DFT results

## Nb solute atom at the Σ3 (111) symmetric tilt grain boundary about [1-10] in fcc Cu, solute swapped for a Cu atom 2.1 Å from the plane of the boundary, one per 0.66 nm² of boundary area
r2SCAN results
remark: this method missed its lab check
dopant or impurity segregation energy, bulk Cu substitutional site as zero (negative if trapped): -0.02 eV